bare Ge(100)-p(2×2), buckled-dimer reconstruction, reaction SiH3* → SiH2* + H* (further dissociation; following SiH3(NiPr2) → SiH3* + NiPr2*; the grafted Si is bonded to one Ge of the surface), surface cell area 1.28 nm²; HSE06-D3(BJ)//r2SCAN+rVV10 (remark: not checked against measurements); reaction energy for forming the product at the most favourable site found -0.12 eV
amorphous silicon oxycarbide with 9% C and no H (modelled as Si42C10O64), reaction Si-O + H2S → Si-SH + H-O of one molecule with one Si-O bond, at one 1.67 Å bond picked for a low transition state and for a low product, with the attacked Si bonded to 4 O, and the leaving O to 2 Si at an angle of 133° to the bond; r2SCAN+rVV10 (remark: this method missed its lab check on reaction energies; the glass is a bond-switching model); Δ$_{r}$E relative to the infinitely separated molecule and glass, negative if exoergic -0.90 eV
4H-SiC(0001), with one H on each top Si atom, etch step (*C)3SiH + Cl(g) → (*C)3Si• + HCl(g) (Cl• taking H), 0.98 nm² cell; r2SCAN+rVV10 (remark: not checked against measurements; on the hexagonally stacked one of this polytype's two terraces; without the halogen atom's spin-orbit coupling); ΣE(isolated products) − ΣE(isolated reactants) -0.64 eV
reaction Cu(cyclo[CCHCHCHCH])* → Cu* + cyclo[CCHCHCHCH]* on Al/Cu-terminated θ-CuAl2(101); RPBE//rev-vdW-DF2 (remark: this method puts whole depositions too far uphill); ΔE of reaction with adsorbates at infinite separation -0.09 eV